DFT results

crystal, symmetry, system, theory, elastic constant C11 [GPa], elastic constant C12 [GPa], elastic constant C13 [GPa], elastic constant C33 [GPa], elastic constant C44 [GPa]
AuVF6, R-3, on the lattice of AgVF6, PBEsol, 14.68, 13.73, 13.48, 26.73, -3.73